{"compound": "AgScCr₂O₈·2H₂O", "space_group": "P1̄", "system": "electron transport", "method": "r2SCAN + spin-orbit coupling", "Seebeck coefficient at 900 K (doping 1e+18 per cm³) [μV/K]": -829, "Seebeck coefficient at 900 K (doping 1e+19 per cm³) [μV/K]": -633, "Seebeck coefficient at 900 K (doping 1e+20 per cm³) [μV/K]": -434, "Seebeck coefficient at 900 K (doping 1e+21 per cm³) [μV/K]": -236}
{"compound": "CsSbF₆ (cesium hexafluoroantimonate)", "space_group": "R3̄", "system": "electron transport", "method": "r2SCAN + spin-orbit coupling", "Seebeck coefficient at 900 K (doping 1e+18 per cm³) [μV/K]": -618, "Seebeck coefficient at 900 K (doping 1e+19 per cm³) [μV/K]": -421, "Seebeck coefficient at 900 K (doping 1e+20 per cm³) [μV/K]": -229, "Seebeck coefficient at 900 K (doping 1e+21 per cm³) [μV/K]": -74}